Computed values

triclinic Ba8IrO2 (space group No. 2) by vdW-DF -> density of electronic states g(E) within roughly 0.4 eV on either side of the Fermi level 0.589 states/eV per atom
hexagonal La10Ge3As3 (space group No. 189), silicon-on-germanium substitution, 1 in 6 by rev-vdW-DF2 -> density of electronic states g(E) within roughly 0.4 eV on either side of the Fermi level 0.952 states/eV per atom
rhombohedral Zr2Ti3Ir (space group No. 166) by r2SCAN meta-GGA -> density of electronic states g(E) within roughly 0.4 eV on either side of the Fermi level 1.104 states/eV per atom
tetragonal Ta2IrB2 (space group No. 127), neutral missing iridium atom, 30-atom cell by DFT (PBEsol) -> density of electronic states g(E) within roughly 0.4 eV on either side of the Fermi level 0.455 states/eV per atom
Ti7Co6 (space group R-3m) by DFT (PBEsol) -> density of electronic states g(E) within roughly 0.4 eV on either side of the Fermi level 1.113 states/eV per atom
cubic Mg3AgIn (space group No. 221), neutral missing silver atom, 30-atom cell by HSEsol -> density of electronic states g(E) within roughly 0.4 eV on either side of the Fermi level 0.296 states/eV per atom
tetragonal Pt2AgSe4 (space group No. 141), nitrogen-on-selenium substitution, 1 in 16 by SOGGA -> density of electronic states g(E) within roughly 0.4 eV on either side of the Fermi level 0.397 states/eV per atom
Sc3Cu6Ga5 (space group C2/m) by HISS -> density of electronic states g(E) within roughly 0.4 eV on either side of the Fermi level 0.363 states/eV per atom